{"compound": "Ge3Si2C", "space_group": "I-4m2", "system": "-0.5% biaxial strain in the (001) plane", "method": "PET-MAD-S 1.6 (machine-learned potential)", "volume [Å³ per atom]": 17.9}
{"compound": "Ga5AlN6", "space_group": "Cmmm", "system": "+1% biaxial strain in the (001) plane", "method": "DFT (PBEsol)", "remark": "doubtful", "static dielectric constant": 53.6}
{"compound": "BeCu2PbSe4", "space_group": "I-42m", "system": "on the lattice of BeCu2GeSe4", "method": "r2SCAN meta-GGA", "mean distance to the nearest neighbour [Å]": 2.278, "mean distance from the Pb site to its 4 nearest neighbours [Å]": 2.661}
{"compound": "LaAuZn2", "space_group": "R3m", "method": "WC", "density of states within about 0.2 eV of the Fermi level [states/eV per atom]": 0.891, "mean Fermi velocity [10⁵ m/s]": 3.721}
{"compound": "hexagonal Mo3AsP2", "space_group": "P-6m2", "method": "DFT (PBEsol)", "density of states within about 0.2 eV of the Fermi level [states/eV per atom]": 0.432, "shear modulus (Hill average) [GPa]": 133.1, "Young's modulus (Hill average) [GPa]": 333.6, "elastic constant C11 [GPa]": 337.8, "elastic constant C12 [GPa]": 127.1, "elastic constant C13 [GPa]": 167.2}
{"compound": "rhombohedral VRuF6", "space_group": "R-3", "method": "PET-OMat-S (machine-learned potential)", "bulk modulus [GPa]": 31}
{"compound": "monoclinic Sr4ZnCdAs4", "space_group": "Cm", "method": "rev-vdW-DF2", "hole mass (harmonic mean over directions) [m_e]": 0.220}
{"compound": "rhombohedral Ba2BiNbO6", "space_group": "R-3", "system": "+2% biaxial strain parallel to (0001)", "method": "DFT (PBEsol)", "mean electronic relative permittivity": 6.115, "long-wavelength refractive index (mean over directions)": 2.473, "birefringence (extraordinary less ordinary index)": -0.041}
{"compound": "hexagonal SrPdCu4", "space_group": "P-6m2", "method": "r2SCAN meta-GGA", "resistivity times mean free path, ρλ (along c) [10⁻¹⁶ Ω m²]": 14.64}
{"compound": "rhombohedral Sc3Bi2AgSe8", "space_group": "R3m", "method": "DFT (PBEsol)", "calculated smallest direct gap [eV]": 1.177}
{"compound": "tetragonal ordered Ba0.8Ca0.2S", "space_group": "I4/mmm", "method": "rVV10", "remark": "doubtful", "mean electron effective mass [electron masses]": 0.46}
{"compound": "trigonal ordered Sn0.6Ge0.4S2", "space_group": "P-3m1", "system": "-2.4% biaxial strain parallel to (0001)", "method": "r2SCAN+rVV10", "remark": "without LO-TO splitting", "highest zone-center phonon frequency [cm⁻¹]": 400}
{"compound": "trigonal KRbSnCl6", "space_group": "P3m1", "method": "DFT (PBEsol)", "formation energy [eV per atom]": -1.52}
{"compound": "orthorhombic Ga3AlNAs3", "space_group": "Amm2", "method": "BEEF-vdW", "formation energy [eV per atom]": -0.18}
{"compound": "tetragonal ordered Cd1.5Zn0.5In", "space_group": "P4/mmm", "method": "PET-OMat-S (machine-learned potential)", "remark": "doubtful: it relaxed to a cell whose proportions differ from the given one's by over 8%; without LO-TO splitting", "highest zone-center phonon frequency [cm⁻¹]": 115}
{"compound": "Sr2CuO3", "space_group": "Immm", "method": "DFT (PBEsol)", "bulk modulus [GPa]": 108}